Calculated properties

[r²SCAN] ordered GaAs0.75P0.25 [P-43m, no. 215] (remark: signs depend on the cell's orientation): piezoelectric charge constant (d14) = 3.5 pC/N
[r²SCAN+U+rVV10 and r²SCAN+U] NiO2 [P63mc] (remark: signs depend on the cell's orientation): piezoelectric charge constant (d15) = 7.7 pC/N, piezoelectric charge constant (d31) = 0.0 pC/N, piezoelectric charge constant (d33) = -0.1 pC/N
[r²SCAN+U] LaCoTeO6 [P312, no. 149] (remark: signs depend on the cell's orientation): piezoelectric charge constant (d14) = -8.0 pC/N, piezoelectric charge constant (d22) = -4.3 pC/N
[r²SCAN+rVV10 and r²SCAN] HgZn2Te3 [Cc, no. 9] (remark: signs depend on the cell's orientation): piezoelectric charge constant (d11) = -0.5 pC/N, piezoelectric charge constant (d12) = 0.3 pC/N, piezoelectric charge constant (d13) = 0.1 pC/N, piezoelectric charge constant (d15) = -0.9 pC/N, piezoelectric charge constant (d24) = -1.8 pC/N, piezoelectric charge constant (d26) = 0.7 pC/N